First-principles data

| formula | symmetry | case | method | D(E) averaged from about 0.2 eV below to about 0.2 eV above E$_F$ [states/eV per atom] |
|---|---|---|---|---|
| Ag3SF2 | Immm | (010) surface, 9.8 Å film | optB88-vdW | 0.288 |